DFT results

In4S3 (space group Pnnm) (carriers: holes, level: amset-hse06, length: 16, thickness: 5, oxide: 1, gates: 2, supply: 0.7, off: -8) was studied in DEVSIM, from AMSET on HSE06's bands, where its on-state current of the p-type transistor equals 742 μA/μm.